First-principles data

According to ωB97M-V//ωB97X-D3(BJ), Ir(Me-amd)(CO)2(g) + Cl(g) → Ir(CH3NC(CH2)NCH3)(CO)2(g) + HCl(g) (Me-amd: N,N'-dimethylacetamidinate) (remark: this method missed its lab check on transition metals' reaction enthalpies) has a reaction enthalpy at 298 K of -28.4 kJ/mol, a Gibbs energy of reaction at 100 °C and 1 bar of -36.0 kJ/mol, a Gibbs energy of reaction at 200 °C and 1 bar of -38.6 kJ/mol, a Gibbs energy of reaction at 300 °C and 1 bar of -41.5 kJ/mol and a Gibbs energy of reaction at 400 °C and 1 bar of -44.4 kJ/mol.

According to RPBE on r2SCAN+rVV10 geometries, a wurtzite-type ZnO(0001) capacitor with Ta-terminated TaC(111) electrodes at zero bias (t = 8 cation layers, B1 TaC strain-matched to the film, single-domain state) (remark: the same calculation in HSE06 missed its lab check; an interface reacted; sensitive to the k-mesh; carriers spilled into the film in r2SCAN+rVV10, so barriers and fields reflect a pinned band edge, not the interface) has an electron barrier (interface that the polarization points away from) of -1.00 eV, an electron barrier (interface that the polarization points toward) of -0.15 eV, a hole barrier (interface that the polarization points away from) of 1.91 eV and a hole barrier (interface that the polarization points toward) of 1.05 eV.

According to r2SCAN+rVV10 on rescaled rev-vdW-DF2 geometries, the Nb_Si defect 4.2 Å beneath the Si-terminated MnP-type RhSi(011) surface (indices refer to a cell with b < a < c) (remark: the same calculation in rev-vdW-DF2 missed its lab check on pure metals; a whole plane shifted sideways, so it may depend on the slab's size) has a substitution energy (Nb taken from solid Nb, Si returned to solid Si) of 2.30 eV.

At the finite-field PBEsol level, those unreacted Ge-H bonds that were held in place (8 per cell) around the step AsH3(g) + H* → AsH2* + H2(g) (at a surface Ge atom) on H-covered Ge(111) (1.2 nm² cell) (remark: not checked against measurements; the product may have lower forms; each bond is taken as a local mode) shows a summed infrared intensity of their stretches (after the step, field normal to the surface) of 144 km/mol.

At the DFT (r2SCAN) level, an O atom (bonded to 2 Ga and 2 Zn; 3.34 Å from the defect) at an O vacancy with one H 3.8 Å away (charge -1; as H on metal; the missing O was bonded to 3 Ga; the metals nearest to the vacant site are Ga at 1.4 Å, In at 2.1 Å, Zn at 2.4 Å, Ga at 3.3 Å and Ga at 3.4 Å) in amorphous In-Ga-Zn-O (In:Ga:Zn = 1:3:2) (remark: not checked against measurements; a learned potential made the glass; metals trap two of the electrons, and in HSE06 such forms are almost never as stable as charge +1; without the cell's charged background, about 0.2 eV higher per unit of positive charge; with the core hole its sign may differ) shows an initial-state O 1s binding-energy shift (relative to its element's mean in the defect-free film) of -0.42 eV and an initial-state O 1s binding-energy shift (relative to the same atom without the defect) of -0.09 eV.

According to r2SCAN+rVV10+SOC, Co on Hf's site in free-standing monolayer 1T-HfSe2 (remark: depends on the cell's size; a carrier spreads over the cell; such values missed their lab check) has a transition level above valence band (0/-1) of 0.18 eV, a transition level below conduction band (0/-1) of 0.60 eV and a transition level relative to the vacuum level (0/-1) of -5.53 eV.

According to hybrid DFT (HSE06), the sulfur-lithium pair (S_O–Li_Zn) in zinc(II) oxide (Q = 0, S = 1/2, point group ~Cs) (remark: this charge is never the stable one) has a net spin on all the Li atoms of 0.03 electrons, a net spin on all the O atoms of 0.32 electrons, a net spin on all the S atoms of 0.60 electrons and a net spin on all the Zn atoms of 0.05 electrons.

At the r2SCAN-D4/SMD//B3LYP-D4 level, the cleavage of the Si–Si bond in the Si cluster model SiH2(SiH3)-SiH3 by HF in water (2 additional explicit water molecules, 1 M etchant, associative mechanism) (remark: this method missed its lab check) shows a Gibbs energy of the reactant complex relative to the separated reactants (25 °C) of 27.8 kJ/mol, a Gibbs energy of the first transition state relative to the separated reactants (Si-F forms and 2 H transfers, 25 °C) of 110.5 kJ/mol, a Gibbs energy of the intermediate relative to the separated reactants (adduct, 25 °C) of 105.5 kJ/mol, a Gibbs energy of the second transition state relative to the separated reactants (Si-Si breaks and H transfer, 25 °C) of 115.5 kJ/mol and a Gibbs energy of the product complex relative to the separated reactants (25 °C) of -39.3 kJ/mol.

According to PBEsol ΔSCF on HSE06 geometries, a Si atom (bonded to 2 O at 1.68 to 1.69 Å, 1 N at 1.71 Å and 1 Si at 2.36 Å; 1.4 Å from the defect's centre; 0.3 Å into the amorphous SiO2 from the interface) at an O vacancy (charge -2; 0.4 Å into the amorphous SiO2 from the interface) in a stack of SiO2 on Si3N4 (remark: atoms' shifts narrowly missed their lab check; one small model of the interface; the carrier is trapped on other atoms nearby; the frozen core made Si's shifts 12% too large in test molecules; includes this model's interface dipole) has a core-level Si 2p binding-energy shift (relative to the mean line inside the amorphous Si3N4 without the defect) of -1.77 eV, an initial-state part of the Si 2p shift (relative to the mean line inside the amorphous Si3N4 without the defect) of -1.62 eV and a final-state (screening) part of the Si 2p shift (relative to the mean line inside the amorphous Si3N4 without the defect) of -0.15 eV.

According to HSE06 on r2SCAN+rVV10 geometries, the N-on-O substitution at the (101) wall between head-to-tail 90° domains in tetragonal PbTiO3 (charge: -1, defect position (nonpolar parent cell): (0.5, 0, 0.5), domain-wall area per defect: 89 Å²) (remark: not checked against measurements; the periodic cell distorts the wall's potential step; uncorrected for its images' field, which can attract the wall) has a binding energy to the wall (positive if they attract) of 0.061 eV and a size of its energy difference between the two domains of 0.002 eV.

According to rev-vdW-DF2, MoO2Br2* → MoOBr2* + O* on Mo(321) precovered with 5.4 Al/nm² (lateral cell area: 1.11 nm²) has a Mo-O distance in the transition state (breaking bond) of 2.97 Å, a magnitude of the transition state's imaginary frequency (rigid slab) of 106 cm-1, a net Bader charge on the adsorbate in the transition state of -3.60 e and a zero-point correction to the forward barrier of -0.02 eV.

At the HSE06 on r2SCAN geometries level, an H on metal at an O vacancy holding one H (charge -1; with two electrons trapped on metals) in reduced-density amorphous InGaZnO4 (ρ = 5.53 g cm⁻³) (remark: such values missed their lab check, which had only other elements; a learned potential made the glass; some sites may ionize in a larger cell; some sites aren't minima in HSE06; some sites include a lasting rearrangement of the glass; most sites are probably less stable than at charge +1) shows a size of the quadrupole coupling C_Q of ²H (mean over 29 sites) of 0.065 MHz, a size of the quadrupole coupling C_Q of ²H (lowest of 29 sites) of 0.024 MHz, a size of the quadrupole coupling C_Q of ²H (highest of 29 sites) of 0.093 MHz, a scatter (1σ) of the size of the quadrupole coupling C_Q of ²H (over 29 sites) of 0.018 MHz and a size of the quadrupole coupling C_Q of ²H (mean over the 6 sites where it's bonded to 1 Ga) of 0.074 MHz.

At the DFT (r2SCAN) level, an O atom (bonded to 1 Ga and 3 Zn; to 1 Ga and 2 Zn without the defect; 3.26 Å from the defect) at an O vacancy holding one H (charge -1; as H on metal; the missing O was bonded to 4 Zn; nearest metals Zn at 1.6 Å, Zn at 1.8 Å, Zn at 2.1 Å, Zn at 2.3 Å and Zn at 3.1 Å) in amorphous Ga-Zn oxide (Ga:Zn = 1:5) (remark: not checked against measurements; a learned potential made the glass; it may ionize in a larger cell; metals trap two of the electrons, and in HSE06 such forms are almost never as stable as charge +1; without the cell's charged background, about 0.2 eV higher per unit of positive charge; with the core hole its sign may differ) shows an initial-state O 1s binding-energy shift (relative to its element's mean in the defect-free film) of -0.01 eV and an initial-state O 1s binding-energy shift (relative to the same atom without the defect) of 0.55 eV.

At the DFT (r2SCAN) level, the yttrium-carbon pair (Y_Hf–C_O) in HZO (No. 7) (alloy with ordered site occupancies, energetically preferred defect structure taken separately for each charge) (remark: not checked against measurements) shows a relaxation volume (charge -1, Fermi level at the valence band top) of 10.9 Å³, a relaxation volume (charge -1, Fermi level at the conduction band bottom) of 8.9 Å³, a slope of the formation energy with tensile biaxial strain in the (001) plane (charge -1, Fermi level at the valence band top) of -89 meV/% and a slope of the formation energy with tensile strain under uniaxial stress along [100] (charge -1, Fermi level at the valence band top) of -54 meV/%.

According to hybrid DFT (HSE06), substitutional B on the Si site with added H near the SiO2/4H-SiC{0001} interface (4H-SiC(0001) Si-face/SiO2, interface no. 1, 3.7 Å on the semiconductor side) (remark: one site in one model; not checked against measurements) has a binding energy (positive if bound) relative to a free H atom (charge 0 before and after) of 3.99 eV, a binding energy (positive if bound) relative to a free H atom (charge -1 before and after) of 0.84 eV, a binding energy (positive if bound) relative to a free H atom (Fermi level at the VBM of 4H-SiC) of 3.99 eV, a binding energy (positive if bound) relative to a free H atom (Fermi level at mid-gap of 4H-SiC) of 2.79 eV and a binding energy (positive if bound) relative to a free H atom (Fermi level at the CBM of 4H-SiC) of 1.22 eV.

According to rev-vdW-DF2//r2SCAN+rVV10, the reaction Mg-O-H* + LaCp3 → Mg-O-La(C5H5)2* + CpH (next cycle's ligand exchange; following O-H* + MgCp2 → O-Mg(C5H5)* + CpH and then O-Mg(C5H5)* + H2O → O-Mg(OH)* + CpH; the grafted Mg is bonded to two O and one OH of the surface) on α-cristobalite SiO2(101) with 4.9 single silanols per nm² (1.63 nm² cell) (remark: not checked against measurements; the reference surface relaxed to a lower form; the starting fragment isn't quite the equation's) has an adsorption energy before reaction (negative if bound) of -1.22 eV, a reaction energy (from the separated reactants to the separated products) of -1.04 eV, a reaction energy (from the separated reactants to the adsorbed products, before desorption) of -1.33 eV and a desorption energy of the gaseous product of 0.29 eV.

According to RPBE-D3//r2SCAN+rVV10, SiMe3(NMe2) adsorbed on bare amorphous HfO2 (non-dissociative adsorption, θ = 0.84 nm⁻²) (remark: not checked against measurements; one small patch, and a learned potential made the glass) has an adsorption energy (negative if bound) of -1.56 eV.

According to PBEsol ΔSCF on HSE06 geometries, an O atom (bonded to 2 Si at 1.60 to 1.66 Å with an angle of 136°; 3.3 Å from the defect's centre; 0.6 Å into the Si from the interface) at a Si dangling bond (backed by three Si, a model of the Pb1 centre) with P in place of the Si (charge 0; 0.6 Å into the Si from the interface) in a stack of SiO2 layer on the (001) surface of silicon (remark: atoms' shifts narrowly missed their lab check; one small model of the interface) has a core-level O 1s binding-energy shift (relative to the same atom without the defect) of 0.06 eV, an initial-state part of the O 1s shift (relative to the same atom without the defect) of 0.04 eV and a final-state (screening) part of the O 1s shift (relative to the same atom without the defect) of 0.02 eV.

At the r2SCAN+rVV10 level, the reaction O-GaMe2* + O → O-GaOMe* + Me (ligand's substitution by a radical; following O-H* + GaMe3 → O-GaMe2* + CH4; the grafted Ga is bonded to one O and one OH of the surface) on hydroxylated β-Ga2O3(010), with 5.8 terminal OH and 5.8 bridging OH per nm² (1.37 nm² cell) shows a length of the new Ga-O bond in the product of 1.87 Å.

At the DD-PBE0 on HSE06 geometries level, Ge on Al's site next to Y on Al's site in alpha-Al2O3 (R-3c) (charge 0, spin 1/2, about C3 symmetry, nucleus: O with 4 Al at 1.86 to 2.00 Å, 4.73 Å from the atom with the most spin, mean of 3 alike) (remark: this charge is never the stable one) shows an isotropic ¹⁷O hyperfine coupling a of -3.84 MHz, an axial ¹⁷O hyperfine coupling b (A∥ = a + 2b) of -0.57 MHz, a quadrupole coupling eQVzz/h of ¹⁷O of 2.54 MHz and a net spin on the atom (in its Voronoi cell) of 0.004 electrons.

According to r2SCAN on r2SCAN+rVV10 geometries, intact adsorbed pyridine on F-terminated Si(111) (one F per top-layer Si atom) (adsorbed at an areal density of 0.87/nm²) (remark: an idealized termination) has a shift of the vacuum level by the adsorbate (relative to the adsorbate-free surface) of -1.96 eV.

At the r2SCAN+rVV10 level, an iridium adatom on gold (100) (remark: the adatom is metastable, as it's lower once it enters or rearranges the surface; functionals disagree on its spin) shows a distance to the nearest Au atom (at its lowest site) of 2.59 Å, a height above the clean surface's outermost atom (at its lowest site) of 1.29 Å, a Bader charge (at its lowest site) of 0.02 e and a magnitude of its Hirshfeld spin moment (at its lowest site) of 1.29 μB.

According to DD-r2SCAN + one-dimensional multiphonon theory with HSE06 coupling, Ni on Ti's site in tetragonal SrTiO3 (I4/mcm) (net spin 0 μB at charge 0 and 1 μB at charge -1) (remark: one charge is never the lowest (negative U); depends on the cell's size; may include a distortion of the host itself; other routes probably dominate; such values missed their lab check badly, and real capture can be far faster) has a direct multiphonon capture cross-section at 300 K (hole capture at charge -1) of 1.8e-15 cm².

According to optB88-vdW on rev-vdW-DF2 geometries, an ordered monolayer of the phosphonic acid C6H7O3P (R-PO(OH)2 → RPO3H* + H*, R = phenyl, H* on a surface anion) on pristine (001) facet of monoclinic-phase ZrO2 (remark: this kind of calculation missed its lab check; at one density or more, includes a rearrangement of the surface; at one density or more, protons moved, so the layer isn't quite the equation's product) has a packing density with the lowest energy per molecule (out of 2.48 and 3.73) of 2.48 molecules/nm².

At the DFT (r2SCAN) level, Cr segregated at the Σ5 (310)[001] symmetric tilt grain boundary in fcc Rh (solute on the Rh site 0.6 Å away from the interface plane, boundary area of 0.91 nm² per solute atom) (remark: this method missed its lab check) shows a segregation energy from a substitutional site in bulk Rh (negative if bound) of 0.19 eV.

According to HSE06+rVV10 on r2SCAN+rVV10 geometries, single Nb atom on unsupported 1H-phase WSe2 monolayer with one substitutional O at an upper-face Se site (remark: the same calculation in r2SCAN+rVV10 missed its lab check; the highest hop lies on one face, not in the crossing) has an energy relative to the free atom (at the transition state for passing through) of -1.10 eV and an energy relative to an adatom on the pristine sheet (at the transition state for passing through) of 0.66 eV.

At the rev-vdW-DF2 level, Al(CH3CH(CH2)CH3)2(dmap) adsorbed on Al-terminated NiAl(100) (dmap: 1-dimethylamino-2-propoxide) shows a shortest bond from adsorbate Al to surface Al of 2.67 Å, a shortest bond from adsorbate O to surface Al of 1.86 Å, a shortest bond from adsorbate N to surface Al of 2.20 Å, a longest Al-C bond length within the adsorbate of 2.02 Å, a longest C-C bond length within the adsorbate of 1.54 Å and a Al-O bond length within the adsorbate of 1.95 Å.

According to r2SCAN+rVV10, the reaction Se-Se + HCl → Se-Cl + H-Se of one molecule with one Se-Se bond in As2Se3 glass (single Se–Se bond (2.36 Å) chosen for a low TS energy, attacked Se with 1 Se and 1 As neighbours, leaving Se with 1 Se and 1 As neighbours at an angle of 99° to the bond) (remark: not checked against measurements; a learned potential made the glass) has an energy of the molecule beside the bond before it reacts (relative to the free gas and the empty glass) of 0.21 eV.

According to r2SCAN+rVV10, an N atom (bonded to 2 C and Zr; accepting an H bond from O; one of 4 alike) of intact adsorbed Zr(NMe2)4 on OH-terminated 4H-SiC(0001) (one OH per surface Si atom) (adsorbed at an areal density of 1.02/nm²) (remark: an idealized termination; at best metastable, as a reacted form is lower) has a shortest bond length N-C of 1.45 Å, a longest bond length N-C of 1.46 Å, a bond length N-Zr of 2.13 Å, a hydrogen-bond length from H to its acceptor (accepted from O) of 1.66 Å and a height above the adsorbate-free surface's top heavy atom of 2.4 Å.

At the optB88-vdW//rev-vdW-DF2 level, atomic H adsorbed on Al-terminated θ-CuAl2(001) precovered with 21.9 H per nm² (1.46 nm² cell) (remark: the same calculation in rev-vdW-DF2 missed its lab check on clean surfaces; the surface itself rearranges) shows a formation energy (against H2(g)) of 0.31 eV and a change in adsorption energy from the clean surface (positive if weaker) of 0.45 eV.

According to DLPNO-CCSD(T)/CBS//B3LYP-D4 plus ωB97M-V/SMD solvation, the hydrolysis of the Si-Si bond in Si(SiH3)F2-SiH3 (a cluster model of silicon) in aqueous solution (with 1 more explicit water, in pure H2O, direct path bypassing any adduct) (remark: this method missed its lab check) has a Gibbs energy barrier at 25 °C (largest rise from the reactants or any minimum reached first) of 121.4 kJ/mol and a log10 of the Eyring rate per bond in s⁻¹ (25 °C, in pure water) of -8.5.

According to rev-vdW-DF2, the reaction Co(iPr-amd)2(g) + SiH3CH3(g) → CoSi(s) + 4 CH3CCH(g) + 2 CH3CN(g) + 1/2 C2H4(g) + 8 H2(g) + N2(g) (iPr-amd: N,N'-diisopropylacetamidinate) (remark: this method missed its lab check, putting depositions too far uphill) has an electronic reaction energy of 12.11 eV, a reaction free energy with each gas at 1 bar (200 °C) of 0.61 eV, a reaction free energy with each gas at 1 bar (300 °C) of -1.35 eV and a reaction free energy with each gas at 1 bar (400 °C) of -3.33 eV.